DFT results

interstitial molybdenum within the layer of free-standing single-layer 2H-WS₂ by r²SCAN+rVV10 (remark: the same atoms are lower as another defect; not checked against measurements) -> binding energy of the free neutral atom to the sheet (positive if bound) 0.76 eV
tin adatom on free-standing single-layer 1T-PtSe₂ by rev-vdW-DF2 (remark: depends on the cell's size; not checked against measurements) -> binding energy of the free neutral atom to the sheet (positive if bound) 2.26 eV